{"compound": "(001) AuScBaTe3 surface", "space_group": "P21/m", "system": "9.6 Å thick layer", "method": "rev-vdW-DF2", "conduction band minimum below the vacuum level [eV]": 4.13}
{"compound": "Cs3H2F", "space_group": "Immm", "system": "(001) surface, 19.6 Å film", "method": "DFT-PBEsol", "ionization potential [eV]": 2.95}
{"compound": "(10-10) Hf6GeAs2 surface", "space_group": "P-62m", "system": "12.4 Å thick layer", "method": "hybrid DFT (HSE06)", "remark": "doubtful: it includes the strain energy of another functional's geometry", "specific surface energy [J m-2]": 1.73}
{"compound": "CeLi3As2", "space_group": "P-3m1", "method": "DFT-PBEsol", "maximum spin magnetic moment on a single atom [μ_B]": 0.820, "DOS within ~0.4 eV of EF [states/eV per atom]": 1.594, "spin polarization near the Fermi level [%]": 69.14}
{"compound": "(010) PdMgCa surface", "space_group": "Pnma", "system": "8.6 Å thick layer", "method": "hybrid DFT (HSE06)", "remark": "doubtful: it includes the strain energy of another functional's geometry", "specific surface energy [J m-2]": 0.87}
{"compound": "CoCuAl12", "space_group": "Cmmm", "method": "DFT (r2SCAN)", "ρ [g/cc]": 3.571, "average nearest-neighbor distance ⟨dNN⟩ [Å]": 2.668, "a [Å]": 3.951, "length of lattice vector b [Å]": 26.68, "cell length c [Å]": 3.936, "mean Cu–neighbor distance (12 nearest neighbors) [Å]": 2.603}
{"compound": "CrTi4CN4", "space_group": "C2/m", "method": "DFT-PBEsol", "remark": "not the ground state", "DOS within ~0.4 eV of EF [states/eV per atom]": 0.452, "spin polarization near the Fermi level [%]": 5.53, "maximum spin magnetic moment on a single atom [μ_B]": 1.732}
{"compound": "GaAlIn2Ni12", "space_group": "I4/mmm", "method": "BEEF-vdW", "remark": "doubtful: it includes the strain energy of another functional's geometry", "mixing energy relative to Ni6InGa and Ni6InAl in the P4/mmm structure [meV/atom]": 0.744}
{"compound": "(110) Al2CuNi surface", "space_group": "Fm-3m", "system": "6.2 Å thick layer", "method": "HISS", "calculated Eg [eV]": 0.00}
{"compound": "Mn2ErGe2", "space_group": "I4/mmm", "measured": "ordered moment = 7.7 μB (for Er)", "method": "HSEsol", "DOS within ~0.2 eV of EF [states/eV per atom]": 0.864, "spin polarization near the Fermi level [%]": -69.49, "maximum spin magnetic moment on a single atom [μ_B]": 3.674}
{"compound": "SnAl5W2Hf4", "space_group": "P2/m", "system": "distant dopant pair", "method": "DFT-PBEsol", "DOS within ~0.4 eV of EF [states/eV per atom]": 0.621, "pair interaction energy (negative = attractive) [eV]": 0.138}
{"compound": "AlAuS2", "space_group": "P42/m", "system": "neutral sulfur vacancy, 32-atom supercell, elemental reference states", "method": "PET-OMat-S+D3(BJ) (machine-learned potential)", "energy of formation [eV]": 2.14}
{"compound": "(110) monoclinic ZrO2 surface", "system": "7.3 Å thick layer", "measured": "ZrO2 (monoclinic, P21/c): mean surface energy = 3.4 J/m² (surface enthalpy, anhydrous surface, averaged over facets, calorimetry on nanoparticles)", "method": "rigid-ion Morse (force field)", "specific surface energy [J m-2]": 2.35}
{"compound": "Ni5Ru", "space_group": "Amm2", "method": "SevenNet-0 (machine-learned potential)", "ΔEf [eV per atom]": 0.07}
{"compound": "ordered BaGa0.5Al0.5", "space_group": "R3m", "system": "cadmium on the gallium site, substitution level 1/7", "method": "HISS", "DOS within ~0.4 eV of EF [states/eV per atom]": 0.650}
{"compound": "Y2Pt4InGa3", "space_group": "P-4m2", "system": "neutral In-on-Pt antisite (site 2 of 3), 30-atom cell, from the pure elements", "method": "MACE-MPA-0 (machine-learned potential)", "energy of formation [eV]": 1.66}
{"compound": "Sn3Ag8", "space_group": "C2/m", "system": "gallium on the tin site (next to 11 Ag and 1 Sn), substitution level 1/9", "method": "hybrid DFT (HSE06)", "DOS within ~0.4 eV of EF [states/eV per atom]": 0.256}
{"compound": "Sc2In2GaN5", "space_group": "Immm", "method": "hybrid DFT (HSE06)", "a [Å]": 3.170, "length of lattice vector b [Å]": 4.548, "cell length c [Å]": 15.87, "ρ [g/cc]": 6.668, "average nearest-neighbor distance ⟨dNN⟩ [Å]": 2.209, "smallest interatomic separation [Å]": 2.144}
{"compound": "NiFe4Mn", "space_group": "Amm2", "method": "DFT-PBEsol", "remark": "without LO-TO splitting", "highest-frequency Γ mode without LO–TO splitting [cm^-1]": 321}
{"compound": "(100) V5Ti surface", "space_group": "Cmmm", "system": "8.6 Å thick layer", "method": "DFT (r2SCAN)", "E_vac − EF [eV]": 4.82}
{"compound": "Hf4S4Se3Te", "space_group": "P3m1", "system": "arsenic on the sulfur site (site 1 of 4), substitution level 1/12", "method": "TPSS", "DOS within ~0.4 eV of EF [states/eV per atom]": 0.208}
{"compound": "(100) Ni5Pd2Fe surface", "space_group": "I4/mmm", "system": "3.6 Å thick layer", "method": "HSE12s", "calculated Eg [eV]": 0.00}
{"compound": "(001) pyroxene-type FeGeO3 surface", "system": "5.0 Å thick layer", "method": "hybrid DFT (HSE06)", "remark": "doubtful: it includes the strain energy of another functional's geometry", "specific surface energy [J m-2]": 0.75}
{"compound": "Pd13B2", "space_group": "P-1", "system": "Pt substituting for Pd (site 6 of 7), 1 in 26", "method": "r2SCAN-L", "DOS within ~0.4 eV of EF [states/eV per atom]": 1.014}
{"compound": "CoPt5", "space_group": "P-62m", "system": "Al substituting for Pt (next to 2 Co and 10 Pt), 1 in 30", "method": "DFT-PBEsol", "remark": "doubtful", "net μ_spin per cell [μ_B]": 21.93}
{"compound": "CoIrTa", "space_group": "P63/mmc", "method": "MACE-MPA-0 (machine-learned potential)", "bulk modulus K [GPa]": 320}
{"compound": "(10-10) CuZr6As2 surface", "space_group": "P-62m", "system": "12.8 Å thick layer", "method": "r2SCAN+SOC", "DOS within ~0.2 eV of EF [states/eV per atom]": 0.922}
{"compound": "Ga5InN5Sb", "space_group": "P3m1", "system": "carbon on the nitrogen site (site 3 of 5), substitution level 1/15", "method": "hybrid DFT (HSE06)", "energy of substitution [eV]": 2.82}
{"compound": "NiPdGe2", "space_group": "P21/m", "system": "gallium on the germanium site (8-fold site), doped with 25% gallium", "method": "HISS", "DOS within ~0.4 eV of EF [states/eV per atom]": 0.199}
{"compound": "AuCs5Br4", "space_group": "I4/mmm", "method": "r2SCAN+SOC", "remark": "doubtful: it includes the strain energy of another functional's geometry", "ΔEf [eV per atom]": -1.74}
{"compound": "(110) Zn5La4Ca surface", "space_group": "P4/mmm", "system": "10.4 Å thick layer", "method": "MACE-MPA-0 (machine-learned potential)", "specific surface energy [J m-2]": 0.69}
{"compound": "B8P2As2BiSb3", "space_group": "Pm", "method": "M08-HX", "calculated Eg [eV]": 2.92}